First-principles data

DFT-PBEsol predicts that ScAgSe2 in R3m has a volume of 22.9 Å3/atom.

DFT-HSE06 predicts that Ti6HfAl in P-6m2 has a near-Fermi-level density of states (DOS, window half-width ≈ 0.2 eV) of 0.569 states/eV per atom.